Simulation summary

low-density amorphous structure of InGaZnO₄ at 5.53 grams per cubic centimetre, O atom (bonded to 1 Ga and 2 Zn; to 1 Ga and 3 Zn without the defect; 3.59 Å from the defect) at interstitial H (charge -1; as H on metal; nearest metals Zn at 1.6 Å, Zn at 1.7 Å, In at 2.3 Å, Ga at 3.3 Å and Zn at 3.5 Å) by HSE06 on r²SCAN geometries (remark: such values missed their lab check; a learned potential made the glass; usually not the lowest form at this charge) -> ¹⁷O quadrupole coupling constant (C_Q) 3.91 MHz